First-principles data

crystal & symmetry & case & method & result & measured \\
\hline
Cs2TaNbN4 & I-4 & (100) surface & r²SCAN & surface energy γ 1.40 J/m2 & - \\
Cs6W2O9 & Fm-3m & - & r²SCAN & volume 26.9 Å^3/atom & - \\
Sr3B2N4 & No. 221 & - & r2SCAN+rVV10 & E_f -1.33 eV atom⁻¹ & - \\
half-Heusler ZrRuSb & - & (100) surface plane & r²SCAN & surface energy γ 1.43 J/m2 & - \\
BaInGe4N7 & No. 186 & - & r²SCAN & ionisation energy of a hydrogen-like donor 14.8 meV; effective donor Bohr radius aD 33.6 Å; effective static dielectric constant seen by a point charge 14.4 & - \\
Ti18O17N13 & No. 38 & (010) surface plane & r²SCAN & work function Φ 5.90 eV & - \\
β-yttrium(III) fluoride & - & - & r2SCAN+rVV10 & shear elastic modulus 60 GPa; Young's modulus 156 GPa & - \\
RbKBa4O5 & P2/m & - & r2SCAN+rVV10 & E_f -2.35 eV atom⁻¹ & - \\
Ca3MnN3 & Cmcm & interstitial He & r²SCAN & binding energy of a single interstitial He atom -1.23 eV; volume occupied by a single inserted He atom 4.2 Å3; change in total magnetic moment of the cell on adding one He atom 0.00 μ_B & - \\
wurtz-kesterite Li2ZnSnS4 & - & (010) surface plane & r²SCAN & surface energy γ 0.36 J/m2 & - \\
aluminum tantalum molybdenum oxide (AlTaMoO6) & No. 65 & - & r2SCAN+rVV10 & E_f -2.83 eV atom⁻¹ & - \\
vanadium tungsten manganese silicide (VWMn2Si8) & No. 47 & - & r²SCAN & magnetic moment per atom 0.00 Bohr magnetons per atom & - \\
magnesium cadmium oxide (MgCd3O4) & No. 65 & - & r²SCAN & shear elastic modulus 62 GPa; Young's modulus 163 GPa & - \\
calcium tin fluoride (CaSn3F12) & No. 12 & - & r²SCAN & volumetric mass density 3.51 g/cm3; cohesive energy per atom 4.35 eV atom⁻¹ & - \\
Y3B10Se2 & No. 139 & no spin & r²SCAN & computed electronic band gap 0.00 eV & - \\
Nb6RhGa intermetallic & No. 200 & - & r²SCAN & volume 17.1 Å^3/atom & - \\
MgPdTeO6 & No. 149 & - & r²SCAN & volume 11.2 Å^3/atom & - \\
rubidium bismuth oxide (RbBiO2) & No. 15 & - & HSE & computed electronic band gap 3.17 eV & - \\
lanthanum copper oxide (La2Cu3O2) & No. 164 & - & r²SCAN & volumetric mass density 6.77 g/cm3; energy above the convex hull of competing phases 88 meV/atom; cohesive energy per atom 5.34 eV atom⁻¹; total DOS at the Fermi energy 0.38 per eV per atom & - \\
KAs3O5 & C2/m & - & r²SCAN & volume 20.2 Å^3/atom & - \\
CsPt5SnTe2 & Cmmm & - & GGA-PBEsol & magnetic moment per atom 0.00 Bohr magnetons per atom & - \\
Mg4Ta6Mo6InGeC9 & No. 8 & - & r²SCAN & volumetric mass density 9.09 g/cm3; cohesive energy per atom 6.39 eV atom⁻¹; total DOS at the Fermi energy 0.32 per eV per atom & - \\
YMgAlGeO6 & Ibca & - & HSE & computed minimum direct band gap 5.40 eV; computed E_gap with SO coupling 5.40 eV & - \\
RhAuSn2 intermetallic & No. 51 & - & r²SCAN & E_f -0.32 eV atom⁻¹ & - \\
Pr2TeSe2 & I-42d & - & r2SCAN+rVV10 & incompressibility 57 GPa & - \\
LiTi2N3 & C2/m & - & HSE & computed electronic band gap 0.60 eV & - \\
Sc5Te4Se4 & P-1 & - & r²SCAN & E_f -1.57 eV atom⁻¹ & - \\
magnesium tungsten oxide (Mg2WO5) & No. 63 & - & r²SCAN & volumetric mass density 5.42 g/cm3; energy above the convex hull of competing phases 74 meV/atom; cohesive energy per atom 5.86 eV atom⁻¹ & Mg2WO5 (monoclinic): density 5.6 g/cm³ \\
Ba5TaMo4O9F21 & No. 1 & - & HSE & computed E_gap with SO coupling 4.99 eV & - \\
In3AsSe3 & No. 8 & - & r2SCAN+rVV10 & incompressibility 33 GPa & - \\
Ge4SeS3 & No. 2 & neutral Se vacancy (VSe) & r2SCAN+rVV10 & M_tot(with vacancy) − M_tot(pristine) 0.00 μ_B & - \\
calcium magnesium oxide (Ca2MgO3) & No. 164 & - & r²SCAN & magnetic moment per atom 0.00 Bohr magnetons per atom & - \\